First-principles data

ordered In₀.₂Al₀.₂Ga₀.₆P₀.₆As₀.₄ [#8]; PET-MAD-S 1.6 (machine-learned potential); energy of formation -0.5 eV per atom
Sn₃Ge₄Se₂Te₅ [#8]; AM05 (remark: doubtful: it includes the strain energy of another functional's geometry); energy of formation -0.2 eV per atom
rubidium sodium iridium bromide Rb₂NaIrBr₆ [#164]; PET-OMAD-S (machine-learned potential); energy of formation -1.3 eV per atom
BaAg2Bi2 [P21/m]; HSE06 hybrid DFT (remark: doubtful: it includes the strain energy of another functional's geometry); energy of formation -0.5 eV per atom
Mn₄Pd₅Ag intermetallic [#123]; HSE06 hybrid DFT (remark: not the ground state); energy of formation -0.6 eV per atom
LaLu₃Co₂Sn₅ intermetallic [#8]; BLYP (remark: doubtful: it includes the strain energy of another functional's geometry); energy of formation -0.3 eV per atom
Ca3PClBr2 [P4/mmm]; PET-OMAD-S (machine-learned potential); energy of formation -1.9 eV per atom
lanthanum rhodium selenide La₃RhSe₂ [#139]; r2SCAN meta-GGA; energy of formation -1.7 eV per atom
ordered VZn₀.₅Hg₁.₅Ga [#69]; DFT-LDA; energy of formation -0.1 eV per atom
yttrium platinum germanide YPt₂Ge₂ [#129]; r2SCAN+SOC (remark: doubtful: it includes the strain energy of another functional's geometry); energy of formation -0.9 eV per atom
lithium titanium oxide Li₂TiO₃ [#15]; DFT-LDA (remark: doubtful: it includes the strain energy of another functional's geometry); energy of formation -2.9 eV per atom [measured: Li2TiO3 (A): formation enthalpy -1670.7 kJ/mol (298 K)]
ordered ScSbSe₀.₇₅S₀.₂₅ [#107]; DFT (PBEsol); energy of formation -1.1 eV per atom